First-principles data

YAgMgTe3 [P21/m, monoclinic] | r²SCAN+rVV10 | electron mass (along a): 0.17 m_e | electron mass (along b): 0.37 m_e | electron mass (normal to the ab plane): 2.5 m_e
BaAg2SiTe2S2 [C2, monoclinic] | r²SCAN+rVV10 | electron density of states mass: 0.47 m_e | effective density of conduction states at 300 K: 8.1e+18 per cm³ | distance to the next conduction band: 1.35 eV | hole mass: 0.39 m_e | hole density of states mass: 0.38 m_e | effective density of valence states at 300 K: 5.8e+18 per cm³